Calculated properties

## Zn₃Sn₂SSe₄ [#160]
GGA-PBEsol results
theoretical density: 6.247 g cm⁻³
mean NN distance: 2.681 Å
unit-cell parameter a: 3.877 Å
c: 47.88 Å
Zn-site bond length averaged over the 6 nearest neighbours: 2.654 Å

## YLaSi2 [Amm2]
LDA results
D(E) averaged from about 0.2 eV below to about 0.2 eV above EF: 0.717 states/eV per atom
Fermi-surface average of vF: 3.078 10⁵ m/s

## PtCo₃N [#221]
MACE-MPA-0 (machine-learned potential) results
ΔEf: -0.08 eV per atom

## AuPdSrSiGe [#5]
LDA results
calculated band gap: 0.00 eV

## AlSiCN [#156], -2.4% biaxial strain in the (0001) plane
vdW-DF-cx results
mean atomic volume: 10.2 Å3/atom

## Mg2BN2Br [C2/c], at 2 GPa
GGA-PBEsol results
static dielectric constant: 9.9

## Bi7AsS12 [Pm]
r2SCAN+D3(BJ) results
calculated band gap: 1.37 eV

## Mg5S3SeTe [Imm2], at 2 GPa
r²SCAN results
distance from Te to its farthest first-shell neighbor: 2.706 Å
relative volume change: -3.522 %

## wurtzite BeSe [P63mc]
r2SCAN+D3(BJ) results
ΔEf: -0.92 eV per atom

## HfPbSe₃ [#2]
HSE06 results
calculated direct band gap: 1.177 eV

## Sn3SiGe4 [R3m]
PET-OMAD-S (machine-learned potential) results
remark: without LO-TO splitting
top zone-centre optical mode: 361 1/cm

## Mg3Ni5PdSb3 [Imm2]
MACE-MPA-0 (machine-learned potential) results
K0: 108 GPa